With DFT (PBEsol), we obtain for chalcopyrite-type ZnSiP2 a calculated VBM–CBM gap of 1.2 eV. In the lab, ZnSiP2 (I-42d) shows a band gap of 2.07 eV (chalcopyrite, 298 K, pseudodirect, possibly indirect).
With DFT (PBEsol), we obtain for K2 S4 Si1 Zn1 [#82] an E_form of -1.0 eV atom⁻¹.
With r2SCAN meta-GGA, we obtain for Rb3La3S3Te2Se [Cm] (remark: doubtful) an average electron effective mass of 0.68 m₀.
Calculations on HfZrSe2Te2 [Cm] (+1.5% biaxial strain in the (100) plane) with rVV10 yield a mean atomic volume of 29 Å^3/atom.